Computed values

We ran B3LYP-D4/C-PCM on the aqueous cleavage of the Ga-O bond of Ga(OH)2(H2O)-OGa(OH)2(H2O) (a cluster model of Ga2O3) by HF2⁻ with NH4⁺ (3 further explicit waters, etchant at 1 mol/L, its parts already together, a path on which the metal first binds the new group) (remark: this method missed its lab check; the metal has fewer neighbors than in many solids, so may react far more easily than its film; the metal may hold too few waters; ωB97M-V's barriers on metals are below measured ones; forms with a further bridge, which can be much lower, were left out) and found that its Gibbs energy rise at 25 °C (between the two points that set ωB97M-V's barrier) is 27.3 kJ/mol.
When the wet-etch step in which H3PO4 in water breaks the Ga-N bond of the GaN cluster model Ga(OH)2(H2O)-NH2 (microsolvated by 3 extra waters, 1 mol/L etchant, metal binds the entering ligand first) is calculated with B3LYP-D4/C-PCM (remark: this method missed its lab check; the metal has fewer neighbors than in many solids, so may react far more easily than its film; the metal may hold too few waters; ωB97M-V's barriers on metals are below measured ones), the Gibbs energy rise at 25 °C (between the two points that set ωB97M-V's barrier) is 54.1 kJ/mol.
When the aqueous oxidation of the Si-H bond of Si(OSiH3)3-H (a cluster model of silicon's native oxide) by peracetic acid with HF (3 further explicit waters, etchant at 1 mol/L, its parts already together, multistep oxidation) is calculated with B3LYP-D4/C-PCM (remark: this method missed its lab check), the Gibbs energy rise at 25 °C (between the two points that set ωB97M-V's barrier) is 93.4 kJ/mol.
We ran B3LYP-D4/C-PCM on the wet-etch step in which HF in water breaks the Ge-Si bond of the SiGe cluster model GeH(GeH3)(SiH3)-SiH3 (with 3 extra water molecules treated explicitly, 1 mol L⁻¹ etchant, direct pathway involving no adduct) (remark: this method missed its lab check; ωB97M-V's barriers for Ge and SiGe are far above those from measured etch rates) and found that its Gibbs energy rise at 25 °C (between the two points that set ωB97M-V's barrier) is 186.8 kJ/mol.
We ran B3LYP-D4/C-PCM on the aqueous cleavage of the Si-O bond of Si(OH)2F-OH by HF2⁻ (3 further explicit waters, etchant at 1 mol/L, associative path) (remark: this method missed its lab check) and found that its Gibbs energy rise at 25 °C (between the two points that set ωB97M-V's barrier) is 33.8 kJ/mol.
When the aqueous cleavage of the Si-Cl bond of SiCl3-Cl by HF2⁻ (3 further explicit waters, etchant at 1 mol/L, associative path) is calculated with B3LYP-D4/C-PCM (remark: this method missed its lab check), the Gibbs energy rise at 25 °C (between the two points that set ωB97M-V's barrier) is 55.7 kJ/mol.
When the aqueous cleavage of the Si-O bond of Si(OH)2-O in the ring Si(OH)2O(SiH2O)3 (a cluster model of SiO2) by HF with H3O⁺ (3 further explicit waters, etchant at 1 mol/L, its parts already together, associative path) is calculated with B3LYP-D4/C-PCM (remark: this method missed its lab check), the Gibbs energy rise at 25 °C (between the two points that set ωB97M-V's barrier) is 73.0 kJ/mol.
When the wet-etch step in which HBr in water breaks the Ga-N bond of the GaN cluster model Ga(OH)2(H2O)-NHGa(OH)2(H2O) (reactants plus 3 explicit H2O, preformed etchant complex conc. 1 M, incoming group attaches to the metal first) is calculated with B3LYP-D4/C-PCM (remark: this method missed its lab check; the metal has fewer neighbors than in many solids, so may react far more easily than its film; the metal may hold too few waters; ωB97M-V's barriers on metals are below measured ones; forms with a further bridge, which can be much lower, were left out), the Gibbs energy rise at 25 °C (between the two points that set ωB97M-V's barrier) is 69.4 kJ/mol.
When the cleavage of the Ge–O bond by H2O2 (O–O bond retained) in water for the GeCl(OH)2-OGeH3 cluster model of GeO2 (3 additional explicit water molecules, 1 M etchant, associative mechanism) is calculated with B3LYP-D4/C-PCM (remark: this method missed its lab check), the Gibbs energy rise at 25 °C (between the two points that set ωB97M-V's barrier) is 46.0 kJ/mol.
We ran B3LYP-D4/C-PCM on the Si–C bond-breaking reaction of Si(OH)3-CH2SiH3 (a cluster modeling SiC or SiCO) with HF2⁻ in water (6 additional explicit water molecules, 1 M etchant, associative mechanism) (remark: this method missed its lab check) and found that its Gibbs energy rise at 25 °C (between the two points that set ωB97M-V's barrier) is 161.2 kJ/mol.
We ran B3LYP-D4/C-PCM on the aqueous cleavage of the Si-O bond of Si(OSiH3)(OH)2-OSiH3 (a cluster model of SiO2) by F⁻ with NH4⁺ (3 further explicit waters, etchant at 1 mol/L, its parts already together, associative path) (remark: this method missed its lab check) and found that its Gibbs energy rise at 25 °C (between the two points that set ωB97M-V's barrier) is 75.5 kJ/mol.
We ran B3LYP-D4/C-PCM on the aqueous cleavage of the Zn-O bond of Zn(OH)(H2O)2-OZn(OH)(H2O)2 (a cluster model of an oxide of In, Ga, Zn or Sn, such as IGZO or ITO) by OH⁻ (3 further explicit waters, etchant at 1 mol/L, hydrolysis) (remark: this method missed its lab check; the metal has fewer neighbors than in many solids, so may react far more easily than its film; the metal may hold too few waters; ωB97M-V's barriers on metals are below measured ones; forms with a further bridge, which can be much lower, were left out) and found that its Gibbs energy rise at 25 °C (between the two points that set ωB97M-V's barrier) is 46.6 kJ/mol.
We ran B3LYP-D4/C-PCM on Si–O bond cleavage in Si(OH)3-OGa(OH)2(H2O) (gallium silicate cluster model) by HF2⁻ in aqueous solution (3 additional explicit water molecules, 1 M etchant, associative mechanism) (remark: this method missed its lab check; the metal has fewer neighbors than in many solids, so may react far more easily than its film; the metal may hold too few waters; forms with a further bridge, which can be much lower, were left out) and found that its Gibbs energy rise at 25 °C (between the two points that set ωB97M-V's barrier) is 62.1 kJ/mol.
When the aqueous oxidation of the Si-H bond of Si(OSiH3)3-H (a cluster model of silicon's native oxide) by H2O2 with F⁻ (3 more explicit waters, c(etchant) = 1 mol/L, etchant preassembled, oxidation in multiple steps) is calculated with B3LYP-D4/C-PCM (remark: this method missed its lab check), the Gibbs energy rise at 25 °C (between the two points that set ωB97M-V's barrier) is 93.5 kJ/mol.
We ran B3LYP-D4/C-PCM on Si-F hydrolysis of Si(OSiH3)2(OH)-F (fluorinated SiO2 cluster model, aqueous, HF-assisted) (3 additional explicit water molecules, 1 M etchant, associative mechanism) (remark: this method missed its lab check) and found that its Gibbs energy rise at 25 °C (between the two points that set ωB97M-V's barrier) is 77.5 kJ/mol.
We ran B3LYP-D4/C-PCM on the wet-etch step in which HF in water breaks the Si-O bond of the SiO2 cluster model Si(OH)3-OSiH3 (1 further explicit water, etchant at 1 mol/L, associative path) (remark: this method missed its lab check) and found that its Gibbs energy rise at 25 °C (between the two points that set ωB97M-V's barrier) is 84.9 kJ/mol.